Simulation summary

Calculations on antipolar orthorhombic Pbca Hf0.75Zr0.25O2 with a magnesium cation fraction of 3.12% and a compensating oxygen-vacancy concentration of 1.56% of O sites (stress-free, one quasi-random Hf23Zr8MgO63 cell) with r2SCAN+rVV10 yield an effective coordination number of Mg of 5.9, an average bond length of Mg of 2.126 Å, an effective coordination number of Hf of 6.8, an average bond length of Hf of 2.129 Å, an effective coordination number of Zr of 6.7 and an average bond length of Zr of 2.149 Å.